Calculated properties

Compound & Case & Theory & Remark & Core-level In 3d binding-energy shift (relative to its element's mean in the defect-free film) [eV] \\
\hline
amorphous InGaZnO4 & In atom (neighbours O at 2.12, 2.13, 2.16, 2.35 and 2.48 Å; H at 1.88 Å; nearest metal Ga at 3.08 Å; 1.88 Å from the defect) at interstitial H (charge -1; as H on metal; nearest metals In at 1.9 Å, Ga at 2.0 Å, Zn at 2.6 Å, Ga at 3.1 Å and Zn at 3.4 Å) & LAK ΔSCF on r2SCAN geometries & not checked against measurements; a learned potential made the glass; usually not the lowest form at this charge; without the cell's charged background, about 0.2 eV higher per unit of positive charge & -0.04 \\